First-principles data

A freestanding 0.88-nm-thick (100)-oriented thin film of tantalum nitride (Fm-3m) (conduction along [011] at 300 K, 4 atomic planes thick) was studied in PBEsol on rescaled r²SCAN geometries (remark: not checked against measurements), where its G_ball/W (ΔEF = -0.2 eV) equals 16.8 G₀/nm, its G_ball/W (ΔEF = -0.1 eV) equals 16.9 G₀/nm, its G_ball/W (ΔEF = +0.1 eV) equals 17.2 G₀/nm and its G_ball/W (ΔEF = +0.2 eV) equals 17.6 G₀/nm.

Within harmonic transition-state theory on RPBE//rev-vdW-DF2, NH3* → NH2* + H* on Rh(111) precovered with 11.9 F/nm² (A = 1.01 nm²) (remark: any barrier to entering the layer is left out) is found to have a log10 of the reactive sticking probability at 300 °C, assuming no blocking by the layer of -15.7.

Mo(C6H6)2 adsorbed on bare Mo(110) (coverage 0.89 per nm², intact) was studied in r²SCAN+rVV10 (remark: this method missed its lab check; partly dissociated, with a bond stretched by over 18%), where its ΔE_ads (negative means binding) equals -4.63 eV.

Within optB88-vdW//rev-vdW-DF2, Al(MeCp)(CH3)2 adsorbed on Al-terminated D023-ZrAl3(110) (remark: the same calculation in rev-vdW-DF2 missed its lab check; some starts fell apart, so it may be short-lived) is found to have a binding energy to the surface (negative if bound) of -1.55 eV and a formation energy relative to Al(s), CH4(g) and H2(g) of 5.87 eV.

Within r²SCAN, a Zn atom (neighbours O at 1.94, 2.01 and 2.04 Å; H at 1.66 Å; nearest metal Zn at 2.73 Å; 1.66 Å from the defect) at an O vacancy holding two H (charge 0; as two H on metals; the missing O was bonded to 4 Zn; nearest metals Zn at 1.9 Å, Zn at 1.9 Å, Zn at 2.3 Å, Zn at 2.4 Å and Zn at 3.1 Å) in amorphous In-Zn oxide (In:Zn = 1:5) (remark: such values missed their lab check; a learned potential made the glass) is found to have a ⁶⁷Zn quadrupolar coupling constant C_Q of 9.4 MHz and a quadrupole asymmetry parameter η of 0.83.

the intermediate in the aqueous cleavage of the Si-H bond of SiH2(SiH3)-H (a cluster model of silicon) by F⁻ with NH4⁺ (3 further explicit waters, etchant at 1 mol/L, its parts already together, associative path; at this point: adduct) was studied in B3LYP-D4/C-PCM, where its interatomic distance r(Si-H) for the bond to the departing group equals 1.492 angstrom, its new Si–F bond length equals 1.966 angstrom and its angle between the newly bound group and the leaving group at the reaction center equals 85 deg.

Within r²SCAN, NiSi2 (Fm-3m) (fluorite-type structure, in tension along [100], other stresses relaxed) (remark: past the first instability in r2SCAN) is found to have a strain perpendicular to both the pulling direction and [010] at 55% axial extension of -10.6 %, a strain perpendicular to both the pulling direction and [010] at 57.5% axial extension of -10.8 %, a strain perpendicular to both the pulling direction and [010] at 60% axial extension of -10.8 %, a strain perpendicular to both the pulling direction and [010] at 62.5% axial extension of -11.0 %, a strain perpendicular to both the pulling direction and [010] at 65% axial extension of -11.1 % and a strain perpendicular to both the pulling direction and [010] at 67.5% axial extension of -11.2 %.

Within rev-vdW-DF2, the band of the bend of OH bonded to two Hf (mixed with the Hf-O stretch of OH bonded to two Hf; the lower in wavenumber of 2 such; one mode per cell) at the reacting site before the step O-HfCl3* + H2O → O-HfCl2(OH)* + HCl (earlier: HfCl4 binds at O-H and loses Cl as HCl) on hydroxylated monoclinic HfO2(-111), with 2.3 terminal OH and 2.3 bridging OH per nm² (1.3 nm² cell) (remark: not checked against measurements) is found to have an IIR per cell (E ⊥ surface) of 16 km/mol.

Within LAK on r²SCAN geometries, a Ga atom (bonded to 4 O; 3.79 Å from the defect) at an O vacancy (charge 0; the missing O was bonded to 2 Ga and 1 Zn; nearest metals Ga at 1.7 Å, Zn at 1.7 Å, Ga at 2.4 Å, Ga at 3.2 Å and Ga at 3.5 Å) in a-Ga-Zn-O (cation ratio Ga:Zn = 2:1) (remark: such values missed their lab check; a learned potential made the glass) is found to have a C_Q (e²qQ/h) of ⁷¹Ga of -11.1 MHz.

Within rev-vdW-DF2//r²SCAN+rVV10, the reaction SiH2* → SiH* + H* (decomposition of an adsorbed fragment; the group's H moves to a surface Si atom that is bonded to its site) bridging neighbouring atoms of two dimers in one row (Si and Si) on otherwise clean Si(001)-2×1 under +3.0% in-plane strain (surface supercell of 2.51 nm²) (remark: r2SCAN+rVV10 missed its lab check on barriers; a bare dimer is flat rather than buckled in some state; a state with two lone dangling bonds may have a lower, spin-polarized form; its electronic state is in doubt; on this stretched face a flat dimer may be lower; the reference surface isn't in its lowest form) is found to have an energy barrier from a local minimum to a saddle point, largest along the path of 0.74 eV.

ZB GaN containing 4.17% strontium and 4.17% zirconium (cation basis) (zero pressure, one Ga44Sr2Zr2N48 SQS) was studied in r²SCAN (remark: not checked against measurements), where its a lattice parameter equals 4.562 angstrom.

Within rev-vdW-DF2, the reaction Cu(dmap)2* → Cu(dmap)* + dmap* on Al-terminated θ-CuAl2(001) precovered with 1.1 dmap per nm² (1.83 nm² cell, dmap: 1-dimethylamino-2-propoxide) (remark: this method missed its lab check on clean surfaces' barriers; the surface itself rearranges; it binds differently on the clean surface; the clean surface's value is doubtful) is found to have a transition-state energy relative to that on the clean surface, both referenced to the gas phase of 0.57 eV.

SiH4* → SiH3* + H* on NiSi(111) (Ni/Si-terminated) with 0.6 nm⁻² of preadsorbed 1,4-diisopropyl-1,4-diazabutadiene (1.54 nm² cell, iPr-dad: 1,4-diisopropyl-1,4-diazabutadiene) was studied in harmonic transition-state theory on r²SCAN+rVV10//rev-vdW-DF2 (remark: the same calculation in rev-vdW-DF2 missed its lab check on clean surfaces' barriers), where its log10 k_fwd (s⁻¹) at 200 °C equals 11.2, its log10 k_fwd (s⁻¹) at 300 °C equals 11.0, its log10 k_fwd (s⁻¹) at 400 °C equals 10.9, its log10 kb (s⁻¹ per site, unit coverages) at 300 °C equals -0.5 and its log10 of the reactive sticking probability at 300 °C, assuming no blocking by the layer equals -0.4.

Within HSE, a pair made of a carbon dopant on an oxygen site and a germanium dopant on a zirconium site in monoclinic zirconium dioxide (P2_1/c) (charge -1, spin 1/2, on the O site with 4 Zr at a mean 2.21 Å, about C1 symmetry, nucleus: O with 3 Zr at 2.04 to 2.15 Å, 2.71 Å from the atom with the most spin) (remark: this charge is never the stable one) is found to have a smallest-magnitude principal value of the ¹⁷O hyperfine tensor of -4.85 MHz, a ¹⁷O A-tensor eigenvalue of intermediate magnitude of -5.33 MHz, a ¹⁷O HFC principal value Aii (greatest in magnitude) of -12.9 MHz and a core-polarization contribution to the ¹⁷O isotropic hyperfine coupling constant of 1.78 MHz.

the reaction SiH3F* → SiH2F* + H* on Si-terminated HfSi(210) (axes b < c < a) was studied in rev-vdW-DF2 (remark: not checked against measurements), where its reaction energy at infinite separation of the adsorbed species equals 0.16 eV.

Within DD-PBE0, interstitial fluorine in amorphous gallium zinc oxide (Ga:Zn = 5:1) (site where it relaxes to a fluoride ion in charge state -1, F coordinated to two Ga atoms at 1.96 and 2.03 Å, EF at the CBM, relative to ½F2) (remark: a learned potential made the glass; not checked against measurements; one site in one model; includes a lasting rearrangement of the glass) is found to have a defect formation energy E^f[X^q] for q = -1 of -4.07 eV.

a shorted capacitor of wurtzite Al0.67Sc0.33N (0001) on Al(111) and under Ru(0001) (8 cation planes thick, ordered alloy with zigzag chains of the rarer cation, fcc Al and hcp Ru strained to fit the film, abrupt single-domain model) was studied in RPBE on r²SCAN+rVV10 geometries (remark: not checked against measurements; an electrode reconstructed; such voltages were far off in lab checks, mostly with the wrong sign), where its internal bias voltage at zero displacement field (top minus bottom electron barrier height) equals 0.47 V.

the gas-phase protolysis Pt(CH3)2(CO)2 + CH3CH2OH → Pt(CH3CH2O)(CH3)(CO)2 + CH4 was studied in transition-state theory with Eckart tunneling on r²SCAN-D4//ωB97X-D3(BJ) (remark: the same calculation in ωB97M-V missed its lab check on rates), where its log10 k_HPL at 100 °C (k in cm³/molecule/s) equals -33.5, its log10 k_HPL at 200 °C (k in cm³/molecule/s) equals -29.8, its log10 k_HPL at 300 °C (k in cm³/molecule/s) equals -27.3 and its log10 k_HPL at 400 °C (k in cm³/molecule/s) equals -25.5.

Within r²SCAN-D4/SMD//B3LYP-D4, HF2⁻(aq) with NH4⁺(aq) cleaving the Si-Si bond of Si(OH)F-Si on an edge of a ten-atom silicon cluster capped with H modelling a (100) surface (1 M pre-complexed etchant, +3 explicit H2O, associative route) (remark: this method missed its lab check) is found to have a Gibbs free energy barrier at 25 °C (largest rise from the reactants or any preceding minimum) of 44.7 kJ mol⁻¹ and a log₁₀(k_TST/s⁻¹) per bond (25 °C, [preassociated etchant] = 1 M) of 5.0.

An O atom (bonded to 2 In and 1 Ga at 1.82 to 2.13 Å) in amorphous In-Ga-Zn oxide (In:Ga:Zn = 2:3:1) (defect-free, quenched sample 6) was studied in r²SCAN (remark: such values missed their lab check; a learned potential made the glass), where its C_Q(¹⁷O) equals 4.28 MHz and its quadrupole asymmetry parameter η equals 0.71.

An In atom (bonded to 5 O; 3.45 Å from the defect) at interstitial H (charge -1; as H on metal; nearest metals Zn at 1.8 Å, Ga at 1.8 Å, Zn at 2.2 Å, Zn at 2.5 Å and Zn at 2.7 Å) in a-In–Ga–Zn–O with cation ratio In:Ga:Zn = 1:1:4 was studied in LAK on r²SCAN geometries (remark: such values missed their lab check, which had only other elements; a learned potential made the glass; usually not the lowest form at this charge), where its ¹¹⁵In quadrupolar coupling constant C_Q equals 273 MHz.

Within RPBE//r²SCAN+rVV10, the reaction O-H* + O-Ta(NMe2)4* → (O)2Ta(NMe2)3* + HNMe2 (later ligand exchange; following O-H* + Ta(NMe2)5 → O-Ta(NMe2)4* + HNMe2; the grafted Ta is bonded to one O of the surface) on α-Al2O3(0001) hydroxylated to 15.3 bridging OH/nm² (simulation cell of area 1.37 nm²) (remark: not checked against measurements) is found to have a reaction energy to the separated products of -1.32 eV, an energy of reaction to the separated products at the best site found of -1.37 eV, a ΔE to the adsorbed products (before desorption) of -0.78 eV and a desorption energy of the gas-phase product of -0.54 eV.

The reaction Hf(C2H5)4* → Hf(C2H5)4(g) at the added Hf atom (originally bonded to 6 F) on HfF4(100) with one added HfF4 unit (1.52 nm² cell) was studied in r²SCAN+rVV10 (remark: not checked against measurements), where its E_des(etch product) equals 1.48 eV.

A vanadium interstitial defect in trimolybdenum silicide (Pm-3n) was studied in r²SCAN (remark: not checked against measurements), where its solution energy of V relative to bulk V equals 6.32 eV.